Computed values

revTPSS run on layered perovskite Sr2RuO4 (I4/mmm) finished: spin moment of Ru = 0.62 μB